Q: What does LAK on r²SCAN geometries give for an In atom (bonded to 5 O at 2.05 to 2.29 Å) in low-density non-crystalline InGaZnO4 (mass density 4.75 g/cm³) (no defects, quench #6) (remark: such values missed their lab check, which had only other elements; a learned potential made the glass)?
A: The C_Q (e²qQ/h) of ¹¹⁵In is 250 MHz.

Q: What does r²SCAN give for an In atom (with a share of the trapped electrons; neighbours O at 2.17, 2.17 and 2.43 Å; nearest metal Zn at 2.70 Å; 1.08 Å from the defect) at an O vacancy (charge 0; the missing O was bonded to 1 In, 1 Ga and 1 Zn; nearest metals In at 1.1 Å, Zn at 1.8 Å, Ga at 2.9 Å, Zn at 3.1 Å and Zn at 3.3 Å) in amorphous mixed oxide of indium, gallium and zinc in the atomic proportions 1:1:4 (remark: such values missed their lab check, which had only other elements; a learned potential made the glass)?
A: The C_Q (e²qQ/h) of ¹¹⁵In is -367 MHz and the quadrupole asymmetry parameter η is 0.88.

Q: What does r²SCAN give for an In atom (with a share of the trapped electrons; neighbours O at 2.11, 2.12 and 2.21 Å; nearest metal Zn at 2.66 Å; 4.05 Å from the defect) at interstitial H (charge -1; as a hydroxyl; nearest metals Zn at 2.5 Å, Zn at 2.6 Å, In at 2.6 Å, In at 2.8 Å and Ga at 2.8 Å) in amorphous mixed oxide of indium, gallium and zinc in the atomic proportions 2:1:1 (remark: such values missed their lab check, which had only other elements; a learned potential made the glass; metals trap two of the electrons, and in HSE06 such forms are almost never as stable as charge +1; includes a lasting rearrangement of the glass; the sign means little, as η is near 1)?
A: The C_Q (e²qQ/h) of ¹¹⁵In is 317 MHz and the quadrupole asymmetry parameter η is 0.90.

Task: estimate the r²SCAN result for an In atom (bonded to 5 O; 3.09 Å from the defect) at an O vacancy (charge 0; the missing O was bonded to 3 In and 1 Zn; nearest metals Zn at 1.6 Å, In at 1.9 Å, In at 2.5 Å, In at 2.9 Å and In at 3.1 Å) in amorphous In-Ga-Zn oxide (In:Ga:Zn = 3:1:2) (remark: such values missed their lab check, which had only other elements; a learned potential made the glass; it may ionize in a larger cell).
Answer: C_Q (e²qQ/h) of ¹¹⁵In 285 MHz and quadrupole asymmetry parameter η 0.79

Task: estimate the HSE06 on r²SCAN geometries result for an In atom (bonded to 5 O; 2.87 Å from the defect) at an O vacancy (charge +2; the missing O was bonded to 3 In; nearest metals In at 2.5 Å, In at 2.9 Å, In at 3.2 Å, In at 3.6 Å and In at 3.8 Å) in non-crystalline In2O3 (remark: such values missed their lab check, which had only other elements; a learned potential made the glass; includes a lasting rearrangement of the glass).
Answer: C_Q (e²qQ/h) of ¹¹⁵In 305 MHz

Task: estimate the r²SCAN result for an In atom (bonded to 6 O at 2.11 to 2.54 Å) in amorphous mixed oxide of indium, gallium and zinc in the atomic proportions 2:2:1 (no defects, quench #3) (remark: such values missed their lab check, which had only other elements; a learned potential made the glass).
Answer: C_Q (e²qQ/h) of ¹¹⁵In -115 MHz and quadrupole asymmetry parameter η 0.41

Task: estimate the r²SCAN result for an In atom (bonded to 5 O; 2.63 Å from the defect) at interstitial H (charge +1; as a hydroxyl; nearest metals Ga at 2.6 Å, In at 2.6 Å, In at 2.6 Å, In at 3.0 Å and Zn at 3.2 Å) in amorphous mixed oxide of indium, gallium and zinc in the atomic proportions 3:1:1 (remark: such values missed their lab check, which had only other elements; a learned potential made the glass).
Answer: C_Q (e²qQ/h) of ¹¹⁵In 244 MHz and quadrupole asymmetry parameter η 0.54